{"formula": "CrTaC2", "sg": "P4/mmm", "case": "(110) surface, 8.6 Å film", "xc": "DFT-HSE06", "remark": "doubtful: it includes the strain energy of another functional's geometry", "surface energy [J/m²]": 2.0}
{"formula": "Sr3Sn2GeF18", "sg": "R32", "xc": "DFT-PBEsol", "formation energy [eV per atom]": -3.1}
{"formula": "zincblende gallium(III) arsenide", "case": "Ta_Ga defect, on 1 of 16 sublattice sites", "xc": "DFT-HSE06", "remark": "doubtful: it includes the strain energy of another functional's geometry", "substitution energy [eV]": 2.3}
{"formula": "TiIrAu", "sg": "C2/m", "case": "(100) surface, 8.7 Å film", "xc": "DFT-HSE06", "work function [eV]": 4.7}
{"formula": "Ta3W3Mo2", "sg": "Amm2, orthorhombic", "case": "neutral V_Ta defect (next to 2 Mo, 2 Ta and 4 W), supercell size: 32 atoms, reference: pure elements", "xc": "DFT-r2SCAN", "formation energy [eV]": 4.4}
{"formula": "Cu2Al", "case": "(001)-oriented film, approximately 8 Å in thickness, {0001}-oriented in the parent hexagonal frame, tin in place of the outermost aluminum", "xc": "DFT-PBEsol", "calculated band gap [eV]": 0.0}
{"formula": "LiZrRhPb", "sg": "F-43m", "xc": "rMS-RPBEl", "remark": "doubtful: it includes the strain energy of another functional's geometry", "formation energy [eV per atom]": -0.6}
{"formula": "Cr3Pt2Au3", "sg": "Cmmm", "xc": "DFT-PBEsol", "remark": "not the ground state; doubtful: it relaxed to a cell whose proportions differ from the given one's by over 8%", "bulk modulus [GPa]": 158}
{"formula": "InAl3As3Sb", "sg": "R3m", "case": "(11-20) surface, 4.2 Å film", "xc": "SCAN+rVV10", "remark": "doubtful: it includes the strain energy of another functional's geometry", "surface energy [J/m²]": 0.6}
{"formula": "cubic magnesium germanide", "case": "(110) surface, 6.7-Å-thick slab", "xc": "DFT-HSE06", "electron affinity [eV]": 4.0}
{"formula": "Ge5S2SeTe2", "sg": "Cm, monoclinic", "case": "(010) surface, 5.9-Å-thick slab", "xc": "MS-PBEl", "ionization potential [eV]": 4.7}
{"formula": "Mn4Co8Zn3In", "sg": "Pm-3m, cubic", "xc": "MACE-MPA-0 (machine-learned potential)", "shear modulus (Hill average) [GPa]": 68.66, "Young's modulus (Hill average) [GPa]": 179.2, "highest zone-centre vibration of the computed cell [cm⁻¹]": 272.4, "energy of mixing from MnCo2Zn and MnCo2In in the Fm-3m structure [meV/atom]": 11.61, "Poisson's ratio (Hill average)": 0.305}
{"formula": "ordered ReO3-type FeZrF6", "case": "neutral V_Zr defect, 32-atom supercell", "xc": "DFT-r2SCAN", "remark": "doubtful: the smearing may have much effect on the result", "net spin moment of the cell [μB]": 19.43}
{"formula": "BaO6Cl2", "sg": "Fdd2, orthorhombic", "xc": "DFT-HSE06", "lattice constant a [Å]": 11.90, "lattice constant b [Å]": 13.40, "lattice constant c [Å]": 7.824, "density [g/cm³]": 3.239, "mean distance to the nearest neighbour [Å]": 1.622, "shortest distance between two atoms [Å]": 1.463}
{"formula": "LaZrNO2", "sg": "Pnma, orthorhombic", "case": "neutral N_i defect, 40-atom supercell", "xc": "r²SCAN+D3(BJ)", "net spin moment of the cell [μB]": 1, "largest spin moment on one atom [μB]": 0.228}
{"formula": "Nb5Ru", "sg": "P4/mmm", "case": "(110) surface, 9.1 Å film", "xc": "DFT-r2SCAN", "surface energy [J/m²]": 2.4}
{"formula": "Mg2GeO4", "sg": "Fddd", "case": "neutral O vacancy, 28-atom cell, from the pure elements", "xc": "PBEsol+D3(BJ)", "remark": "doubtful: it includes the strain energy of another functional's geometry", "formation energy [eV]": 3.8}
{"formula": "SrPtAl2", "sg": "R-3m, rhombohedral", "case": "(10-10) surface, 9.9-Å-thick slab", "xc": "SOGGA", "remark": "doubtful: it includes the strain energy of another functional's geometry", "surface energy [J/m²]": 1.3}
{"formula": "LaZr2Ir2", "sg": "I4/mmm, tetragonal", "xc": "BEEF-vdW", "remark": "doubtful: it includes the strain energy of another functional's geometry", "formation energy [eV per atom]": -0.8}
{"formula": "BiSb3Te6", "case": "(010)-oriented film, approximately 8 Å thick, indexed in the ordered unit cell, with Se on the outermost Te sites", "xc": "DFT-PBEsol", "ionization potential [eV]": 4.9}
{"formula": "In2Al4As3Sb3", "sg": "P3m1, trigonal", "case": "Bi_Sb defect (site 3 of 3), on 1 of 12 sublattice sites", "xc": "r²SCAN+D3(BJ)-ATM", "substitution energy [eV]": 0.6}
{"formula": "LaGa3Al", "sg": "I4mm", "case": "(100) surface, 6.7 Å film", "xc": "DFT-PBEsol", "surface energy [J/m²]": 0.8}
{"formula": "Zr2Ir6B", "sg": "Fm-3m, cubic", "case": "(111) surface, 9.3-Å-thick slab", "xc": "DFT-HSE06", "density of states within about 0.2 eV of the Fermi level [states/eV per atom]": 0.254}
{"formula": "Zr2IrCo", "sg": "P4/mmm, tetragonal", "xc": "DFT-r2SCAN", "remark": "not the ground state", "lattice constant a [Å]": 4.586, "lattice constant c [Å]": 3.297}
{"formula": "NbIr4Al5", "sg": "P4/mmm", "case": "(110) surface, 8.4 Å film", "xc": "DFT-HSE06", "work function [eV]": 4.9}
{"formula": "AuCuSn2", "sg": "R-3, rhombohedral", "case": "(11-20) surface, 3.7-Å-thick slab", "xc": "DFT-HSE06", "remark": "doubtful: it includes the strain energy of another functional's geometry", "surface energy [J/m²]": 0.6}
{"formula": "In2Al2BAs5", "sg": "R3m", "case": "(11-20) surface, 4.0 Å film", "xc": "HISS", "remark": "doubtful: it includes the strain energy of another functional's geometry", "surface energy [J/m²]": 0.4}
{"formula": "In2Sn5", "sg": "Immm, orthorhombic", "case": "(100) surface, 5.0-Å-thick slab", "xc": "DFT-r2SCAN", "remark": "doubtful: it includes the strain energy of another functional's geometry", "surface energy [J/m²]": 0.3}
{"formula": "Sc3Pd2Zn7", "sg": "C2/m, monoclinic", "case": "neutral Sc_Zn defect (site 2 of 3), supercell size: 36 atoms, reference: pure elements", "xc": "DFT-PBEsol", "formation energy [eV]": 0.3}
{"formula": "MgY2Pt3Ge4", "sg": "P-4m2, tetragonal", "xc": "DFT-r2SCAN", "lattice constant a [Å]": 4.110, "lattice constant c [Å]": 11.06}
{"formula": "Cs3TeO4F", "sg": "P-43m", "xc": "GW (G₀W₀@r²SCAN)", "calculated band gap [eV]": 6.5}
{"formula": "Mg2Ag3PdZn2", "sg": "Fmmm", "xc": "DFT-HSE06", "formation energy [eV per atom]": -0.3}